Relaxed structures from a DFT study of RuCp2 adsorbed on bare Re(0001)

They can include metastable forms and reference structures, such as a clean host or a free molecule. Learned potentials proposed many of the starting structures, and made any amorphous part.

A slab (C10H10Re64Ru), relaxed in r2SCAN+rVV10 with the first 32 atoms held:
85
Lattice="11.0061 0 0 -5.503 9.5315 0 0 0 28" pbc="T T F"
Re 0 1.589 5
Re 2.752 1.589 5
Re 5.503 1.589 5
Re 8.255 1.589 5
Re -1.376 3.971 5
Re 1.376 3.971 5
Re 4.127 3.971 5
Re 6.879 3.971 5
Re -2.752 6.354 5
Re 0 6.354 5
Re 2.752 6.354 5
Re 5.503 6.354 5
Re -4.127 8.737 5
Re -1.376 8.737 5
Re 1.376 8.737 5
Re 4.127 8.737 5
Re 1.376 0.794 7.226
Re 4.127 0.794 7.226
Re 6.879 0.794 7.226
Re 9.63 0.794 7.226
Re 0 3.177 7.226
Re 2.752 3.177 7.226
Re 5.503 3.177 7.226
Re 8.255 3.177 7.226
Re -1.376 5.56 7.226
Re 1.376 5.56 7.226
Re 4.127 5.56 7.226
Re 6.879 5.56 7.226
Re -2.752 7.943 7.226
Re 0 7.943 7.226
Re 2.752 7.943 7.226
Re 5.503 7.943 7.226
Re 0.002 1.59 9.516
Re 5.483 1.57 9.475
Re 8.257 1.596 9.508
Re -1.364 3.967 9.503
Re 1.38 3.972 9.515
Re 4.103 3.968 9.543
Re 6.875 4.006 9.525
Re -0.012 6.354 9.498
Re 2.726 6.36 9.467
Re 5.511 6.354 9.523
Re -1.387 8.738 9.523
Re 1.374 8.737 9.513
Re 4.125 8.744 9.511
Re -4.128 8.756 9.516
Re 2.767 1.594 9.569
Re -2.784 6.347 9.572
Re 1.366 0.803 11.626
Re 6.907 0.783 11.585
Re 9.638 0.799 11.604
Re 5.604 3.129 11.575
Re -0.018 3.192 11.575
Re 8.267 3.18 11.59
Re -1.353 5.554 11.58
Re 1.373 5.573 11.568
Re 4.089 5.632 11.574
Re -2.734 7.908 11.596
Re 0 7.934 11.598
Re 2.743 7.96 11.592
Re 5.507 7.973 11.606
Re 4.168 0.773 11.682
Re 2.736 3.213 11.701
Re 6.857 5.583 12.022
C 2.661 1.615 13.461
Ru 4.697 4.175 13.534
H 1.655 1.108 13.645
C -3.586 6.623 13.821
C 5.997 6.937 13.759
H 5.666 8.002 13.752
H -2.775 7.362 13.91
C 3.824 0.886 14.018
H -1.596 9.338 14.043
C 2.751 2.99 14.098
H 1.85 3.56 14.286
C 7.471 5.247 14.263
H -2.612 4.723 14.475
C 5.271 5.954 14.598
C 6.199 4.923 14.943
C 4.471 1.692 14.96
C 3.815 2.938 15.091
H 4.403 6.246 15.181
H 5.313 1.369 15.558
H 6.179 4.337 15.855
H 3.845 3.543 15.991

A slab (C10H10Re64Ru), relaxed in r2SCAN+rVV10 with the first 32 atoms held:
85
Lattice="11.0061 0 0 -5.503 9.5315 0 0 0 28" pbc="T T F"
Re 0 1.589 5
Re 2.752 1.589 5
Re 5.503 1.589 5
Re 8.255 1.589 5
Re -1.376 3.971 5
Re 1.376 3.971 5
Re 4.127 3.971 5
Re 6.879 3.971 5
Re -2.752 6.354 5
Re 0 6.354 5
Re 2.752 6.354 5
Re 5.503 6.354 5
Re -4.127 8.737 5
Re -1.376 8.737 5
Re 1.376 8.737 5
Re 4.127 8.737 5
Re 1.376 0.794 7.226
Re 4.127 0.794 7.226
Re 6.879 0.794 7.226
Re 9.63 0.794 7.226
Re 0 3.177 7.226
Re 2.752 3.177 7.226
Re 5.503 3.177 7.226
Re 8.255 3.177 7.226
Re -1.376 5.56 7.226
Re 1.376 5.56 7.226
Re 4.127 5.56 7.226
Re 6.879 5.56 7.226
Re -2.752 7.943 7.226
Re 0 7.943 7.226
Re 2.752 7.943 7.226
Re 5.503 7.943 7.226
Re -0.009 1.607 9.512
Re 2.75 1.586 9.498
Re 5.501 1.591 9.496
Re 1.377 3.967 9.504
Re 4.13 3.974 9.5
Re 6.881 3.965 9.518
Re -2.759 6.359 9.506
Re -0.008 6.35 9.509
Re 2.753 6.354 9.508
Re 5.502 6.352 9.51
Re -4.133 8.734 9.503
Re -1.377 8.729 9.512
Re 1.373 8.727 9.546
Re 4.113 8.735 9.519
Re 8.252 1.59 9.595
Re -1.386 3.961 9.558
Re 1.379 0.775 11.584
Re 4.081 0.803 11.562
Re 2.751 3.178 11.589
Re 5.484 3.186 11.576
Re -1.379 5.575 11.61
Re 1.398 5.559 11.567
Re 4.132 5.559 11.599
Re 6.85 5.57 11.582
Re -2.755 7.933 11.594
Re -0.026 7.936 11.649
Re 5.534 7.941 11.594
Re 2.798 7.961 11.623
Re 6.777 0.815 11.657
Re 9.701 0.757 11.689
Re 0.047 3.161 11.665
Re 8.21 3.182 11.728
C -1.369 4.061 13.384
C 0.968 8.827 13.493
H -1.239 5.169 13.617
H 0.153 7.968 13.566
Ru 8.303 1.264 13.829
C -0.199 3.208 13.794
H 2.828 7.517 13.794
C 2.314 8.465 14.024
C 8.45 3.482 14.16
H 0.644 3.732 14.249
C 6.131 0.461 14.335
H 5.192 0.994 14.27
H 7.578 4.099 14.343
C -0.776 2.146 14.666
H -0.119 1.474 15.205
C 8.995 2.628 15.199
C 2.573 9.148 15.251
C 6.999 0.526 15.453
H 3.366 8.918 15.948
H 8.616 2.54 16.211
H 6.843 1.146 16.324

A slab (C10H10Re64Ru), relaxed in r2SCAN+rVV10 with the first 32 atoms held:
85
Lattice="11.0061 0 0 -5.503 9.5315 0 0 0 28" pbc="T T F"
Re 0 1.589 5
Re 2.752 1.589 5
Re 5.503 1.589 5
Re 8.255 1.589 5
Re -1.376 3.971 5
Re 1.376 3.971 5
Re 4.127 3.971 5
Re 6.879 3.971 5
Re -2.752 6.354 5
Re 0 6.354 5
Re 2.752 6.354 5
Re 5.503 6.354 5
Re -4.127 8.737 5
Re -1.376 8.737 5
Re 1.376 8.737 5
Re 4.127 8.737 5
Re 1.376 0.794 7.226
Re 4.127 0.794 7.226
Re 6.879 0.794 7.226
Re 9.63 0.794 7.226
Re 0 3.177 7.226
Re 2.752 3.177 7.226
Re 5.503 3.177 7.226
Re 8.255 3.177 7.226
Re -1.376 5.56 7.226
Re 1.376 5.56 7.226
Re 4.127 5.56 7.226
Re 6.879 5.56 7.226
Re -2.752 7.943 7.226
Re 0 7.943 7.226
Re 2.752 7.943 7.226
Re 5.503 7.943 7.226
Re -0.005 1.594 9.522
Re 2.751 1.589 9.518
Re 5.499 1.59 9.523
Re 8.248 1.587 9.516
Re -1.377 3.973 9.528
Re 1.369 3.975 9.535
Re 4.126 3.971 9.518
Re 6.872 3.971 9.513
Re -2.752 6.354 9.518
Re -0.002 6.355 9.528
Re 2.744 6.355 9.522
Re 5.5 6.355 9.516
Re -4.13 8.74 9.517
Re -1.379 8.742 9.514
Re 1.373 8.744 9.516
Re 4.123 8.74 9.516
Re 1.377 0.782 11.604
Re 4.128 0.793 11.608
Re 6.879 0.794 11.612
Re 9.627 0.783 11.605
Re -0.003 3.169 11.627
Re 2.768 3.166 11.593
Re 5.505 3.177 11.608
Re 8.237 3.165 11.587
Re -1.385 5.565 11.615
Re 1.384 5.567 11.627
Re 4.139 5.564 11.603
Re 6.869 5.563 11.603
Re 5.501 7.943 11.614
Re -2.76 7.95 11.604
Re 0.001 7.963 11.588
Re 2.761 7.952 11.604
C 1.099 4.018 14.234
H 1.97 3.375 14.255
C -0.273 3.581 14.299
C 1.112 5.461 14.268
C -0.258 5.914 14.332
H 1.992 6.086 14.322
H -0.612 2.558 14.366
H -2.187 4.762 14.438
C -1.111 4.758 14.355
H -0.58 6.943 14.397
Ru 0.193 4.718 16.106
H 2.067 3.269 17.812
H 2.176 5.963 17.839
H -0.53 2.541 17.903
C -0.154 3.552 17.909
C 1.222 3.937 17.859
C 1.279 5.364 17.876
C -0.058 5.862 17.938
C -0.944 4.74 17.959
H -2.021 4.784 17.998
H -0.348 6.901 17.962

A slab (C10H10Re64Ru), relaxed in r2SCAN+rVV10 with the first 32 atoms held:
85
Lattice="11.0061 0 0 -5.503 9.5315 0 0 0 28" pbc="T T F"
Re 0 1.589 5
Re 2.752 1.589 5
Re 5.503 1.589 5
Re 8.255 1.589 5
Re -1.376 3.971 5
Re 1.376 3.971 5
Re 4.127 3.971 5
Re 6.879 3.971 5
Re -2.752 6.354 5
Re 0 6.354 5
Re 2.752 6.354 5
Re 5.503 6.354 5
Re -4.127 8.737 5
Re -1.376 8.737 5
Re 1.376 8.737 5
Re 4.127 8.737 5
Re 1.376 0.794 7.226
Re 4.127 0.794 7.226
Re 6.879 0.794 7.226
Re 9.63 0.794 7.226
Re 0 3.177 7.226
Re 2.752 3.177 7.226
Re 5.503 3.177 7.226
Re 8.255 3.177 7.226
Re -1.376 5.56 7.226
Re 1.376 5.56 7.226
Re 4.127 5.56 7.226
Re 6.879 5.56 7.226
Re -2.752 7.943 7.226
Re 0 7.943 7.226
Re 2.752 7.943 7.226
Re 5.503 7.943 7.226
Re 2.745 1.588 9.514
Re 5.493 1.59 9.506
Re 8.259 1.595 9.498
Re -1.374 3.975 9.512
Re 1.374 3.977 9.512
Re 4.124 3.968 9.513
Re 6.875 3.97 9.532
Re 2.742 6.346 9.496
Re -2.763 6.351 9.539
Re -0.002 6.358 9.512
Re -4.145 8.736 9.54
Re -1.379 8.742 9.508
Re 1.368 8.739 9.507
Re 4.125 8.744 9.543
Re -0.021 1.577 9.553
Re 5.523 6.359 9.565
Re 1.395 0.785 11.616
Re 4.146 0.808 11.598
Re 6.9 0.804 11.593
Re -0.005 3.194 11.578
Re 2.758 3.18 11.595
Re 5.476 3.168 11.625
Re 8.251 3.194 11.595
Re 4.093 5.549 11.589
Re -1.361 5.56 11.596
Re 1.372 5.554 11.602
Re 0.014 7.949 11.596
Re 2.708 7.907 11.589
Re -2.709 7.958 11.569
Re 9.63 0.84 11.741
Re 5.547 7.919 11.71
Re 6.879 5.618 11.763
H 4.049 8.654 12.612
H 6.865 3.979 12.747
C 6.547 6.743 13.582
C 10.291 0.995 13.771
H 1.324 1.981 13.887
H -2.385 7.651 13.92
C -3.365 7.383 14.32
C 0.539 1.408 14.374
H 4.543 6.127 14.409
C 5.521 6.553 14.597
Ru 5.919 8.721 14.644
H 3.08 9.44 14.735
C 9.563 0.352 14.838
C -3.673 7.454 15.701
C 0.56 1.047 15.752
C 6.012 6.937 15.873
C 10.323 0.406 16.043
H 1.355 1.255 16.452
H -3.024 7.824 16.48
H 5.479 6.859 16.809
H 10.014 0.029 17.006

A slab (C10H10Re64Ru), relaxed in r2SCAN+rVV10 with the first 32 atoms held:
85
Lattice="11.0061 0 0 -5.503 9.5315 0 0 0 28" pbc="T T F"
Re 0 1.589 5
Re 2.752 1.589 5
Re 5.503 1.589 5
Re 8.255 1.589 5
Re -1.376 3.971 5
Re 1.376 3.971 5
Re 4.127 3.971 5
Re 6.879 3.971 5
Re -2.752 6.354 5
Re 0 6.354 5
Re 2.752 6.354 5
Re 5.503 6.354 5
Re -4.127 8.737 5
Re -1.376 8.737 5
Re 1.376 8.737 5
Re 4.127 8.737 5
Re 1.376 0.794 7.226
Re 4.127 0.794 7.226
Re 6.879 0.794 7.226
Re 9.63 0.794 7.226
Re 0 3.177 7.226
Re 2.752 3.177 7.226
Re 5.503 3.177 7.226
Re 8.255 3.177 7.226
Re -1.376 5.56 7.226
Re 1.376 5.56 7.226
Re 4.127 5.56 7.226
Re 6.879 5.56 7.226
Re -2.752 7.943 7.226
Re 0 7.943 7.226
Re 2.752 7.943 7.226
Re 5.503 7.943 7.226
Re 0.009 1.59 9.52
Re 5.498 1.589 9.547
Re 8.255 1.587 9.505
Re -1.378 3.973 9.516
Re 1.378 3.973 9.517
Re 4.119 3.967 9.513
Re 6.879 3.97 9.513
Re -2.752 6.352 9.516
Re -0.005 6.362 9.515
Re 2.746 6.352 9.507
Re 5.5 6.35 9.528
Re -4.15 8.736 9.55
Re -1.378 8.748 9.508
Re 1.378 8.738 9.504
Re 4.15 8.722 9.536
Re 2.738 1.587 9.568
Re 4.137 0.77 11.634
Re 6.915 0.77 11.611
Re 9.617 0.817 11.558
Re -0.025 3.198 11.586
Re 2.758 3.224 11.643
Re 5.531 3.231 11.62
Re 8.252 3.185 11.601
Re 4.1 5.544 11.6
Re -1.373 5.569 11.606
Re 1.382 5.563 11.581
Re 6.904 5.555 11.615
Re -2.744 7.92 11.581
Re 0 7.933 11.587
Re 2.736 7.945 11.589
Re 1.35 0.778 11.719
Re 5.481 7.983 11.779
H 5.558 1.611 12.649
H 5.491 6.301 12.694
C 2.585 1.627 13.336
C 5.424 8.607 13.819
H -1.558 9.398 13.918
H 9.457 0.795 14.041
H 1.304 3.397 14.017
C 3.389 0.75 14.22
C 1.987 2.602 14.281
C 10.192 0.13 14.494
Ru 1.313 0.581 14.73
H -4.073 7.203 14.705
C 6.236 8.015 14.858
C 3.269 1.181 15.565
C 2.401 2.306 15.604
C 10.513 0.15 15.881
C 5.977 8.656 16.106
H 3.728 0.7 16.416
H 2.087 2.836 16.491
H 10.093 0.813 16.623
H -4.574 8.407 17.053

A slab (C10H10Re64Ru), relaxed in r2SCAN+rVV10 with the first 32 atoms held:
85
Lattice="11.0061 0 0 -5.503 9.5315 0 0 0 28" pbc="T T F"
Re 0 1.589 5
Re 2.752 1.589 5
Re 5.503 1.589 5
Re 8.255 1.589 5
Re -1.376 3.971 5
Re 1.376 3.971 5
Re 4.127 3.971 5
Re 6.879 3.971 5
Re -2.752 6.354 5
Re 0 6.354 5
Re 2.752 6.354 5
Re 5.503 6.354 5
Re -4.127 8.737 5
Re -1.376 8.737 5
Re 1.376 8.737 5
Re 4.127 8.737 5
Re 1.376 0.794 7.226
Re 4.127 0.794 7.226
Re 6.879 0.794 7.226
Re 9.63 0.794 7.226
Re 0 3.177 7.226
Re 2.752 3.177 7.226
Re 5.503 3.177 7.226
Re 8.255 3.177 7.226
Re -1.376 5.56 7.226
Re 1.376 5.56 7.226
Re 4.127 5.56 7.226
Re 6.879 5.56 7.226
Re -2.752 7.943 7.226
Re 0 7.943 7.226
Re 2.752 7.943 7.226
Re 5.503 7.943 7.226
Re -0.011 1.589 9.527
Re 2.745 1.595 9.496
Re 5.502 1.592 9.495
Re -1.376 3.976 9.493
Re 1.376 3.979 9.514
Re 4.131 3.971 9.512
Re 6.876 3.971 9.497
Re -2.752 6.362 9.51
Re -0.001 6.355 9.516
Re 2.746 6.351 9.514
Re 5.494 6.356 9.498
Re -1.38 8.735 9.509
Re 1.374 8.735 9.49
Re 4.125 8.744 9.532
Re 8.254 1.589 9.613
Re -4.149 8.751 9.566
Re 4.121 0.793 11.568
Re 0.003 3.203 11.562
Re 2.763 3.185 11.59
Re 5.526 3.164 11.592
Re -1.378 5.574 11.596
Re 1.363 5.569 11.612
Re 4.129 5.558 11.595
Re 6.876 5.562 11.569
Re -2.742 7.931 11.602
Re -0.015 7.937 11.595
Re 2.73 7.934 11.562
Re 6.825 0.735 11.672
Re 1.413 0.826 11.683
Re 8.28 3.248 11.674
Re 5.501 7.903 11.698
Re 9.672 0.77 11.767
Ru 8.186 1.605 13.671
C 1.497 0.09 13.847
C 0.508 1.119 13.823
C -4.703 8.315 13.842
C 4.894 8.556 13.836
C 10.153 0.504 13.995
H 5.501 3.148 14.03
H 0.695 2.122 14.19
H 4.177 7.851 14.24
H 2.482 0.215 14.277
H -4.254 7.425 14.266
C 6.325 2.673 14.56
H 5.6 0.575 14.827
H 7.771 4.356 14.835
H 9.81 0.695 15.018
C 6.348 1.327 15.027
C 7.499 3.33 15.031
C 7.512 1.165 15.818
C 8.223 2.405 15.822
H 7.813 0.253 16.311
H 9.161 2.602 16.317

A slab (C10H10Re64Ru), relaxed in r2SCAN+rVV10 with the first 32 atoms held:
85
Lattice="11.0061 0 0 -5.503 9.5315 0 0 0 28" pbc="T T F"
Re 0 1.589 5
Re 2.752 1.589 5
Re 5.503 1.589 5
Re 8.255 1.589 5
Re -1.376 3.971 5
Re 1.376 3.971 5
Re 4.127 3.971 5
Re 6.879 3.971 5
Re -2.752 6.354 5
Re 0 6.354 5
Re 2.752 6.354 5
Re 5.503 6.354 5
Re -4.127 8.737 5
Re -1.376 8.737 5
Re 1.376 8.737 5
Re 4.127 8.737 5
Re 1.376 0.794 7.226
Re 4.127 0.794 7.226
Re 6.879 0.794 7.226
Re 9.63 0.794 7.226
Re 0 3.177 7.226
Re 2.752 3.177 7.226
Re 5.503 3.177 7.226
Re 8.255 3.177 7.226
Re -1.376 5.56 7.226
Re 1.376 5.56 7.226
Re 4.127 5.56 7.226
Re 6.879 5.56 7.226
Re -2.752 7.943 7.226
Re 0 7.943 7.226
Re 2.752 7.943 7.226
Re 5.503 7.943 7.226
Re 0.012 1.59 9.501
Re 5.513 1.619 9.55
Re 8.248 1.597 9.54
Re -1.381 3.976 9.481
Re 1.361 3.978 9.473
Re 4.134 3.965 9.506
Re -2.752 6.362 9.522
Re 0.001 6.351 9.504
Re 2.746 6.362 9.505
Re 5.502 6.369 9.501
Re -1.395 8.719 9.455
Re 1.372 8.745 9.507
Re 4.131 8.739 9.508
Re 2.746 1.59 9.561
Re 6.872 3.966 9.55
Re -4.111 8.741 9.568
Re 4.223 0.689 11.618
Re 9.645 0.809 11.554
Re -0.017 3.194 11.562
Re 2.711 3.272 11.634
Re -1.386 5.547 11.585
Re 1.38 5.58 11.604
Re 4.137 5.581 11.568
Re 6.869 5.566 11.568
Re 0.029 7.899 11.574
Re 2.762 7.946 11.598
Re 5.477 7.95 11.636
Re 1.374 0.835 11.684
Re 6.903 0.768 11.668
Re 8.247 3.189 11.657
Re -2.717 7.915 11.685
Re 5.458 3.212 11.768
C -4.243 8.733 13.43
Ru 3.371 1.777 13.5
C 7.037 2.53 13.538
H 5.713 8.304 13.612
H 8.014 3.121 13.651
C 7.004 1.154 14.048
C 5.823 3.184 14.041
C -3.17 7.905 14.018
H 7.865 0.501 14.121
C 1.444 0.577 14.055
H -3.21 6.824 14.067
H 0.576 1.181 14.293
H 5.803 4.238 14.289
C 5.852 1.004 14.829
C 5.102 2.207 14.842
C 2.521 0.444 15.03
C -2.466 8.662 14.954
H 5.601 0.105 15.374
H -1.69 8.261 15.591
H 4.462 2.496 15.673
H 2.602 1.057 15.921

A slab (C10H10Re64Ru), relaxed in rev-vdW-DF2 with the first 32 atoms held:
85
Lattice="11.06 0 0 -5.53 9.5782 0 0 0 28.1372" pbc="T T F"
Re 0 1.597 5.024
Re 2.765 1.597 5.024
Re 5.53 1.597 5.024
Re 8.295 1.597 5.024
Re -1.383 3.99 5.024
Re 1.383 3.99 5.024
Re 4.147 3.99 5.024
Re 6.913 3.99 5.024
Re -2.766 6.385 5.024
Re 0 6.385 5.024
Re 2.766 6.385 5.024
Re 5.53 6.385 5.024
Re -4.147 8.78 5.024
Re -1.383 8.78 5.024
Re 1.383 8.78 5.024
Re 4.147 8.78 5.024
Re 1.383 0.798 7.261
Re 4.147 0.798 7.261
Re 6.913 0.798 7.261
Re 9.677 0.798 7.261
Re 0 3.193 7.261
Re 2.765 3.193 7.261
Re 5.53 3.193 7.261
Re 8.295 3.193 7.261
Re -1.383 5.587 7.261
Re 1.383 5.587 7.261
Re 4.147 5.587 7.261
Re 6.913 5.587 7.261
Re -2.766 7.982 7.261
Re 0 7.982 7.261
Re 2.765 7.982 7.261
Re 5.53 7.982 7.261
Re 2.759 1.603 9.542
Re 5.53 1.599 9.539
Re -1.381 3.994 9.536
Re 6.91 3.99 9.539
Re 5.521 6.387 9.542
Re 1.381 8.777 9.536
Re -0.007 1.597 9.571
Re 8.296 1.596 9.648
Re 1.385 3.998 9.558
Re 4.149 3.99 9.555
Re -2.764 6.389 9.551
Re 0 6.386 9.56
Re 2.76 6.38 9.558
Re -4.169 8.793 9.603
Re -1.385 8.777 9.551
Re 4.144 8.786 9.57
Re 4.148 0.797 11.625
Re 0.003 3.218 11.62
Re 5.548 3.182 11.648
Re 6.913 5.589 11.625
Re -2.75 7.974 11.648
Re 2.745 7.967 11.62
Re 6.862 0.743 11.723
Re 1.417 0.822 11.74
Re 2.773 3.196 11.651
Re 8.317 3.265 11.722
Re -1.384 5.599 11.652
Re 1.371 5.594 11.669
Re 4.149 5.578 11.65
Re 5.527 7.94 11.739
Re -0.011 7.978 11.652
Re 9.717 0.776 11.812
Ru 8.248 1.628 13.735
C 0.541 1.06 13.893
C 6.275 8.283 13.907
C 4.875 8.58 13.892
C -4.039 9.567 13.906
C 10.212 0.49 14.047
H 5.556 3.174 14.101
H 2.492 0.076 14.33
H 0.764 2.055 14.284
H 6.693 7.37 14.332
H 4.119 7.893 14.28
C 6.389 2.699 14.631
H 5.659 0.592 14.913
H 7.841 4.395 14.893
H 9.864 0.692 15.076
C 6.416 1.349 15.104
C 7.57 3.361 15.093
C 7.588 1.191 15.893
C 8.302 2.435 15.886
H 7.893 0.276 16.396
H 9.249 2.638 16.383

A slab (C10H10Re64Ru), relaxed in vdW-DF2 with the first 32 atoms held:
85
Lattice="11.3362 0 0 -5.6681 9.8175 0 0 0 28.84" pbc="T T F"
Re 0 1.637 5.15
Re 2.835 1.637 5.15
Re 5.668 1.637 5.15
Re 8.503 1.637 5.15
Re -1.417 4.09 5.15
Re 1.417 4.09 5.15
Re 4.251 4.09 5.15
Re 7.085 4.09 5.15
Re -2.835 6.545 5.15
Re 0 6.545 5.15
Re 2.835 6.545 5.15
Re 5.668 6.545 5.15
Re -4.251 8.999 5.15
Re -1.417 8.999 5.15
Re 1.417 8.999 5.15
Re 4.251 8.999 5.15
Re 1.417 0.818 7.443
Re 4.251 0.818 7.443
Re 7.085 0.818 7.443
Re 9.919 0.818 7.443
Re 0 3.272 7.443
Re 2.835 3.272 7.443
Re 5.668 3.272 7.443
Re 8.503 3.272 7.443
Re -1.417 5.727 7.443
Re 1.417 5.727 7.443
Re 4.251 5.727 7.443
Re 7.085 5.727 7.443
Re -2.835 8.181 7.443
Re 0 8.181 7.443
Re 2.835 8.181 7.443
Re 5.668 8.181 7.443
Re -0.007 1.632 9.825
Re 2.822 1.639 9.793
Re 5.669 1.639 9.778
Re -1.418 4.09 9.778
Re 1.42 4.098 9.8
Re 4.249 4.092 9.793
Re 7.083 4.088 9.778
Re -2.832 6.545 9.789
Re 0.001 6.544 9.8
Re 2.829 6.539 9.8
Re 5.66 6.554 9.793
Re -4.271 9.011 9.843
Re -1.416 8.997 9.789
Re 1.417 9 9.778
Re 4.251 9.007 9.825
Re 8.503 1.635 9.907
Re 4.256 0.817 11.916
Re 0.006 3.302 11.904
Re 2.843 3.275 11.942
Re 5.671 3.27 11.922
Re -1.417 5.734 11.94
Re 4.254 5.718 11.942
Re 7.088 5.722 11.916
Re -2.8 8.161 11.919
Re -0.006 8.177 11.94
Re 2.812 8.161 11.904
Re 1.444 0.835 12.018
Re 7.027 0.763 12.033
Re 8.52 3.35 12.033
Re 1.404 5.734 11.962
Re 5.667 8.151 12.018
Re 9.948 0.801 12.135
Ru 8.442 1.669 14.082
C 0.572 1.04 14.433
C -4.899 8.53 14.439
C 5.06 8.805 14.435
C -4.165 9.806 14.438
C 10.521 0.472 14.491
H 2.548 0.08 14.691
H 0.791 2.062 14.702
H 5.695 3.2 14.652
H 6.885 7.581 14.691
H 4.288 8.101 14.705
C 6.52 2.749 15.183
H 10.039 0.75 15.43
H 7.947 4.459 15.433
H 5.827 0.64 15.487
C 7.7 3.428 15.625
C 6.573 1.399 15.654
C 7.775 1.248 16.395
C 8.474 2.504 16.377
H 8.104 0.344 16.885
H 9.421 2.713 16.85

A slab (C10H10Re64Ru), relaxed in rev-vdW-DF2 with the first 32 atoms held:
85
Lattice="11.06 0 0 -5.53 9.5782 0 0 0 28.1372" pbc="T T F"
Re 0 1.597 5.024
Re 2.765 1.597 5.024
Re 5.53 1.597 5.024
Re 8.295 1.597 5.024
Re -1.383 3.99 5.024
Re 1.383 3.99 5.024
Re 4.147 3.99 5.024
Re 6.913 3.99 5.024
Re -2.766 6.385 5.024
Re 0 6.385 5.024
Re 2.766 6.385 5.024
Re 5.53 6.385 5.024
Re -4.147 8.78 5.024
Re -1.383 8.78 5.024
Re 1.383 8.78 5.024
Re 4.147 8.78 5.024
Re 1.383 0.798 7.261
Re 4.147 0.798 7.261
Re 6.913 0.798 7.261
Re 9.677 0.798 7.261
Re 0 3.193 7.261
Re 2.765 3.193 7.261
Re 5.53 3.193 7.261
Re 8.295 3.193 7.261
Re -1.383 5.587 7.261
Re 1.383 5.587 7.261
Re 4.147 5.587 7.261
Re 6.913 5.587 7.261
Re -2.766 7.982 7.261
Re 0 7.982 7.261
Re 2.765 7.982 7.261
Re 5.53 7.982 7.261
Re 8.297 1.595 9.547
Re 1.386 8.779 9.547
Re 0.013 1.597 9.563
Re 2.751 1.594 9.608
Re 5.528 1.596 9.589
Re -1.384 3.992 9.559
Re 1.386 3.991 9.561
Re 4.141 3.986 9.555
Re 6.915 3.99 9.556
Re -2.763 6.382 9.559
Re -0.003 6.391 9.559
Re 2.762 6.382 9.552
Re 5.529 6.383 9.571
Re -4.168 8.779 9.589
Re -1.382 8.788 9.552
Re 4.171 8.765 9.575
Re 9.664 0.822 11.612
Re -0.026 3.214 11.642
Re 1.39 5.589 11.638
Re -2.753 7.961 11.637
Re 0.003 7.972 11.646
Re 2.75 7.982 11.644
Re 4.161 0.775 11.681
Re 6.952 0.772 11.667
Re 2.774 3.237 11.698
Re 5.558 3.245 11.676
Re 8.295 3.2 11.657
Re -1.379 5.596 11.661
Re 4.121 5.566 11.655
Re 6.944 5.577 11.669
Re 1.36 0.784 11.775
Re 5.509 8.023 11.819
H 5.589 1.618 12.714
H 5.521 6.338 12.746
C 2.574 1.663 13.403
C 5.462 8.624 13.873
H -1.561 9.488 13.969
H 9.489 0.747 14.105
H 1.251 3.41 14.098
C 3.391 0.787 14.28
C 1.948 2.617 14.36
C 10.242 0.09 14.558
H -4.059 7.227 14.748
Ru 1.31 0.573 14.789
C 6.289 8.035 14.908
C 3.26 1.2 15.635
C 2.368 2.313 15.685
C 10.569 0.107 15.948
C 6.025 8.668 16.165
H 3.732 0.717 16.488
H 2.043 2.834 16.583
H 10.138 0.763 16.701
H -4.573 8.417 17.117

A slab (C10H10Re64Ru), relaxed in vdW-DF2 with the first 32 atoms held:
85
Lattice="11.3362 0 0 -5.6681 9.8175 0 0 0 28.84" pbc="T T F"
Re 0 1.637 5.15
Re 2.835 1.637 5.15
Re 5.668 1.637 5.15
Re 8.503 1.637 5.15
Re -1.417 4.09 5.15
Re 1.417 4.09 5.15
Re 4.251 4.09 5.15
Re 7.085 4.09 5.15
Re -2.835 6.545 5.15
Re 0 6.545 5.15
Re 2.835 6.545 5.15
Re 5.668 6.545 5.15
Re -4.251 8.999 5.15
Re -1.417 8.999 5.15
Re 1.417 8.999 5.15
Re 4.251 8.999 5.15
Re 1.417 0.818 7.443
Re 4.251 0.818 7.443
Re 7.085 0.818 7.443
Re 9.919 0.818 7.443
Re 0 3.272 7.443
Re 2.835 3.272 7.443
Re 5.668 3.272 7.443
Re 8.503 3.272 7.443
Re -1.417 5.727 7.443
Re 1.417 5.727 7.443
Re 4.251 5.727 7.443
Re 7.085 5.727 7.443
Re -2.835 8.181 7.443
Re 0 8.181 7.443
Re 2.835 8.181 7.443
Re 5.668 8.181 7.443
Re 0.017 1.631 9.809
Re 5.671 1.637 9.827
Re 8.503 1.633 9.795
Re -1.416 4.086 9.791
Re 1.429 4.083 9.822
Re 4.251 4.089 9.782
Re 7.091 4.088 9.794
Re -2.83 6.537 9.796
Re 2.83 6.539 9.791
Re 5.673 6.549 9.809
Re -0.004 6.555 9.793
Re -1.422 9.002 9.789
Re 1.414 9.001 9.799
Re 4.265 8.987 9.818
Re 2.822 1.665 9.85
Re -4.286 8.998 9.853
Re 4.22 0.776 11.948
Re 9.887 0.844 11.903
Re -0.034 3.272 11.926
Re 8.493 3.291 11.947
Re -1.412 5.729 11.94
Re 1.429 5.735 11.925
Re 4.237 5.689 11.927
Re -2.792 8.172 11.92
Re 0.011 8.162 11.945
Re 2.832 8.178 11.93
Re 7.127 0.788 11.973
Re 5.67 3.298 11.957
Re 7.123 5.706 11.951
Re 1.43 0.81 12.052
Re 2.818 3.303 12.123
Re 5.651 8.242 12.135
H 5.686 1.607 12.999
H 5.66 6.503 13.035
C 2.474 2.883 14.219
C 6.011 8.988 14.157
H 9.81 0.319 14.719
H 0.509 3.896 14.705
H -3.369 8.015 14.749
H 4.293 1.714 14.882
C 1.35 3.309 15.046
C -4.237 8.587 15.044
C 5.084 9.706 15.026
C 3.347 2.164 15.138
Ru 1.372 1.034 15.199
C 1.562 2.919 16.404
C -4.534 8.969 16.389
C 5.548 9.667 16.377
C 2.806 2.206 16.461
H 10.707 0.258 17.236
H 0.913 3.137 17.238
H 3.261 1.792 17.348
H -3.93 8.759 17.258
